Computed values

r2SCAN+rVV10 predicts that N substituting for O at the 180° domain wall on (010) in ferroelectric orthorhombic (Pca2_1) ZrO2 (same tetragonal distortion in both domains, no polar-layer offset, q = -1, defect at nonpolar parent coordinates (0.25, 0.75, 0.25), 3-coordinate O site, 54 Å² of DW per defect, DW motion without O leaving its cation tetrahedron) (remark: not checked against measurements) has a domain-wall motion barrier without the defect, for the same wall area of 0.096 eV.
LDA on r2SCAN+rVV10 geometries predicts that La substituting for Hf at the 180° domain wall on (010) in ferroelectric orthorhombic (Pca2_1) HfO2 (with the tetragonal pattern reversed and the polar layers in register, which is locally Pbca, at +1% biaxial strain across the polar axis, charge -1, defect at (0, 0, 0) of the non-polar parent's cell, one defect per 53 Å² of wall, wall moving with oxygen crossing the cation plane) (remark: not checked against measurements) has a domain-wall motion barrier without the defect, for the same wall area of 0.855 eV.
r2SCAN on r2SCAN+rVV10 geometries gives Ta substituting for Hf at the 180° domain wall on (100) in ferroelectric orthorhombic (Pca2_1) HfO2 (opposite tetragonal pattern on the two sides of the wall, polar layers matched, in the +1 charge state, at (0, 0, 0) of the non-polar parent cell, 51 Å² wall area per defect, oxygen crosses the cation plane during wall motion) (remark: not checked against measurements) a domain-wall motion barrier without the defect, for the same wall area of 0.090 eV.